Crystal  Space group  System  Method  Remark  Result  measured
wurtzite lithium bromide  #186  -  r2SCAN+rVV10  -  effective hole mass mh* along the direction of largest mass 3.42 m0; VB1–VB2 splitting at the VBM 0.07 eV; minimum energy spacing between the highest and second-highest valence bands near the band edge 0.00 eV; magnitude of the exchange splitting of the valence band edge 0.00 eV  -
BeZnSi2P4  I-4  -  DFT (r2SCAN)  -  heat of formation -0.42 eV atom⁻¹  -
orthorhombic MgV4O8  #44  -  the RPA on the spins' coupling (on r2SCAN+U's orbitals)  -  RPA energy gain of ferromagnetic over antiparallel alignment -10 meV per magnetic atom  -
monoclinic Zn2Sn2SbP3  #5  -  hybrid DFT (HSE06)  -  calculated energy gap 1.06 eV  -
LuNi2Ge3  I4/mmm  double counting: fixed, bands: pbesol, kelvin: 600  PBEsol+DMFT at 600 K with a fixed double counting, paramagnetic  -  DMFT bandgap Eg in the PM phase 0.0 eV; DMFT mass enhancement 1.20; DMFT Sommerfeld coefficient per mole of formula units 7.9 mJ/(mol K²); largest dynamically screened local magnetic moment along a single axis in the paramagnetic phase (DMFT) 0.10 μ_B; maximum root-mean-square z component of the instantaneous local moment in DMFT 1.00 μ_B  -
Cu6MgO8  Fm-3m  -  PBEsol+DMFT at 600 K, paramagnetic  -  DMFT mass enhancement 2.74; DMFT Sommerfeld coefficient per mole of formula units 43.1 mJ/(mol K²); maximum root-mean-square z component of the instantaneous local moment in DMFT 0.87 μ_B; largest dynamically screened local magnetic moment along a single axis in the paramagnetic phase (DMFT) 0.36 μ_B; DMFT bandgap Eg in the PM phase 0.0 eV  -
orthorhombic Li2B2Se5  #63  -  HSE06+D3  -  net magnetization 0.00 Bohr magnetons per atom  -
cubic Ca2RuH6  #225  -  DFT (r2SCAN)  -  average energy required to remove all H2 2.14 eV per molecule; theoretical gravimetric H2 release capacity 3.23 %  -
orthorhombic TiW  #65  -  DFT (r2SCAN)  the magnetic order is undecided  net magnetization 0.07 Bohr magnetons per atom  -
cubic ruthenium diselenide  -  -  r2SCANh  -  calculated energy gap 1.23 eV  band gap 0.9 eV
V2CP MAX phase  P63/mmc  -  DFT (r2SCAN)  -  calculated density 5.46 g/cm3; signed distance to the hull of all other phases (positive above) -21 meV per atom; E_coh 5.87 eV atom⁻¹; DOS at the Fermi level 0.41 per eV per atom  density 5.38 g/cm³
half-Heusler TiNiSn  F-43m  -  DFT (r2SCAN)  -  shear modulus μ 77 GPa; Young's modulus 194 GPa  shear modulus 67.5 GPa (half-Heusler, isotropic polycrystal, printed as c44, RUS), Young's modulus 171.6 GPa (half-Heusler, polycrystal, hot-pressed, RUS)